Calculated properties

## CdIn2O4 (I41/amd), Ga substituting for Cd, 1 in 4
PBEsol results
remark: doubtful
substitution energy: -0.7 eV

## tetragonal zinc orthotitanate, substitutional antimony on the titanium site, 1 in 4
LDA results
remark: doubtful: it includes the strain energy of another functional's geometry
substitution energy: 7.0 eV

## Sb2SnTe4, substitutional indium on the tin site in a sheet, 1 in 4
RPBE results
remark: doubtful: it includes the strain energy of another functional's geometry
substitution energy: 0.3 eV

## tetragonal hafnium titanate (No. 119), substitutional fluorine on the oxygen site (next to 2 Hf and 1 Ti), 1 in 20
PBE results
substitution energy: 0.2 eV

## wurtzite SiGe (P63mc), P substituting for Ge, 1 in 24
MACE-MPA-0 (machine-learned potential) results
substitution energy: -0.2 eV

## trigonal CGeSi4 (No. 156), substitutional aluminum on the germanium site, 1 in 4
PBEsol results
substitution energy: 0.1 eV

## tetragonal CGeS4 (No. 82), substitutional aluminum on the germanium site, 1 in 5
r2SCAN results
substitution energy: -0.8 eV

## rhombohedral GST124 (No. 160), substitutional sulfur on the tellurium site (next to 3 Sb), 1 in 16
r²SCAN+rVV10 results
substitution energy: -0.1 eV

## trigonal PtS2Se2Sn (No. 156), substitutional phosphorus on the selenium site (site 1 of 2), 1 in 8
rev-vdW-DF2 results
substitution energy: 1.5 eV

## trigonal AlN2Sc (No. 156), substitutional carbon on the nitrogen site (site 2 of 6), 1 in 18
LDA results
remark: doubtful: it includes the strain energy of another functional's geometry
substitution energy: 5.7 eV

## monoclinic GeN8Si3Sn2 (No. 6), substitutional bismuth on the silicon site (site 3 of 3), 1 in 6
MACE-MPA-0 (machine-learned potential) results
substitution energy: 5.3 eV

## orthorhombic Si4TaTi (No. 22), substitutional aluminum on the silicon site (14-fold site), 1 in 24
PBEsol results
substitution energy: 0.3 eV

## HfZr3O8 (Amm2), Nb substituting for Zr (site 2 of 2), 1 in 6
PET-OMat-S (machine-learned potential) results
substitution energy: 3.5 eV

## tetragonal thorium oxide (No. 139), substitutional fluorine on the oxygen site, under -2% of biaxial strain in the (001) plane, 1 in 16
SevenNet-l3i5 (machine-learned potential) results
substitution energy: 0.6 eV

## MnP-type palladium monosilicide (No. 62), substitutional antimony on the silicon site, 1 in 16
LDA results
remark: doubtful: it includes the strain energy of another functional's geometry
substitution energy: 1.2 eV

## BaZnOS (Cmcm), La substituting for Ba, 1 in 8
r2SCAN results
substitution energy: 0.8 eV